DFT results

| Crystal | Space group | Case | Functional | Remark | Result |
|---|---|---|---|---|---|
| K2Pt8P | #38 | (010) surface | DFT (r2SCAN) | - | surface energy 1.1 J/m2 |
| CaHgSn2P2 | P-3m1 | - | r2SCAN+rVV10 | with spin-orbit coupling | energy above the convex hull of competing phases 42 meV atom⁻¹ |
| LuHf2Pt3SnGeBi | #20 | (110) surface | DFT (r2SCAN) | - | surface energy 1.6 J/m2 |
| Hf3GaB3Bi2 | #150 | - | DFT-PBEsol | - | enthalpy of formation -0.6 eV atom⁻¹ |